Computed values

Within LC-ωPBE-D3(BJ)/SMD//B3LYP-D4, neutral Si–N hydrolysis of SiF₃-N(SiH₃)₂ (Si3N4 cluster model) in water (model with 4 extra explicit waters, reacting associatively in pure water) (remark: this method missed its lab check; no saddle was found, so a constrained structure stands in for it) is found to have a ΔG‡(TS1) vs. separated reactants (Si–O formation, 25 °C) of 33.7 kJ/mol.
the aqueous oxidation of the Si-H bond of SiH(GeH3)(OH)-H (a cluster model of SiGe) by peracetic acid (3 further explicit waters, etchant at 1 mol/L, multistep oxidation) was studied in PBE0-D3(BJ)/SMD//B3LYP-D4 (remark: this method missed its lab check; in ωB97M-V/SMD it lies below a neighboring minimum, so is no barrier from that side), where its free energy of TS1 with respect to the isolated reactants at 25 °C (Si–O formation with 2 H transfers) equals 61.1 kJ/mol and its free energy of the second transition state (2 hydrogen transfers) with respect to the isolated reactants at 25 °C equals 56.9 kJ/mol.
Al–N bond cleavage in Al(OH)₂(H₂O)-NHAl(OH)₂(H₂O) (AlN cluster model) by HF₂⁻ and NH₄⁺ in aqueous solution (microsolvated by 3 additional H2O, c(preassociated etchant) = 1 mol/L, entering ligand first adds to the metal center) was studied in PBE0-D3(BJ)/SMD//B3LYP-D4 (remark: this method missed its lab check; includes the metal's uptake of water; the metal may hold too few waters; forms with a further bridge, which can be much lower, were left out), where its ΔG‡(TS1) vs. separated reactants (Al–F formation, 25 °C) equals 6.9 kJ/mol, its Gibbs free energy of TS2 (Al–F bond formation) relative to the separated reactants at 25 °C equals -15.4 kJ/mol and its second-intermediate free energy referenced to the free reactants (bond not yet broken, entering group other than water bonded to the metal, 25 °C) equals -66.9 kJ/mol.
Ge–N bond cleavage in GeF₃-NHGe(OH)₃ (a cluster model of the oxidized germanium nitride surface) by F⁻ in aqueous solution (3 extra explicit H2O, [etchant] = 1 M, associative pathway) was studied in LC-ωPBE-D3(BJ)/SMD//B3LYP-D4 (remark: this method missed its lab check), where its ΔG‡(TS1) vs. separated reactants (Ge–F formation, 25 °C) equals 22.2 kJ/mol, its Gibbs energy change from the separated reactants to the first intermediate (adduct) at 25 °C equals -40.5 kJ/mol, its Gibbs free energy of TS2 (Ge–O bond formation) relative to the separated reactants at 25 °C equals -24.2 kJ/mol, its G(INT2, adduct) − G(separated reactants) at 25 °C equals -36.5 kJ/mol, its G_rel of the 3rd TS (3 H transfers, T = 25 °C, separated reactants as reference) equals -18.4 kJ/mol and its Gibbs energy of the third reaction intermediate (adduct) minus the summed Gibbs energies of the individual reactants at 25 °C equals -86.7 kJ/mol.
Within r2SCAN-D4/SMD//B3LYP-D4, the aqueous cleavage of the Si-Si bond of SiF3-Si(SiH3)(GeH3)2 (a cluster model of SiGe) by F⁻ (3 further explicit waters, etchant at 1 mol/L, associative path) (remark: this method missed its lab check; no saddle was found, so a constrained structure stands in for it) is found to have a ΔG‡(TS1) vs. separated reactants (Si–F formation, 25 °C) of 28.0 kJ/mol.
Within ωB97M-V/SMD//B3LYP-D4, the aqueous cleavage of the Ge-Ge bond of Ge(OGeH3)2(GeH3)-GeH3 (a cluster model of germanium under its native oxide) by water (model with 3 extra explicit waters, reacting associatively in pure water) (remark: this method missed its lab check; in ωB97M-V/SMD it lies below a neighboring minimum, so is no barrier from that side) is found to have a free energy of TS1 with respect to the isolated reactants at 25 °C (Ge–O formation with 2 H transfers) of 102.2 kJ/mol and a Gibbs free energy of TS3 (H transfer) relative to the separated reactants at 25 °C of 116.0 kJ/mol.
Within ωB97M-V/SMD//B3LYP-D4, aqueous HF₂⁻ cleavage of edge-site SiH-H (Si-H bond) on a 10-atom Si cage with H capping as on a (100) face, a cluster model of silicon (3 extra explicit H2O, [etchant] = 1 M, associative pathway) (remark: this method missed its lab check) is found to have a free energy of TS1 with respect to the isolated reactants at 25 °C (Si–F formation with 2 H transfers) of 70.0 kJ/mol.
Within ωB97M-V/C-PCM//B3LYP-D4, hydrolytic cleavage of the Ge–O bond in a Ge(OH)₃-OSiH₃ cluster representing the oxide of SiGe in water (model with 2 extra explicit waters, reacting associatively in pure water) (remark: this method missed its lab check; in ωB97M-V/SMD it lies below a neighboring minimum, so is no barrier from that side) is found to have a ΔG‡(TS1) vs. separated reactants (Ge–O formation, 25 °C) of 19.7 kJ/mol, a free energy of the second transition state (2 hydrogen transfers) with respect to the isolated reactants at 25 °C of 61.5 kJ/mol and a fourth transition-state free energy with respect to infinitely separated reactants (germanium–oxygen bond cleavage, 25 °C) of 39.2 kJ/mol.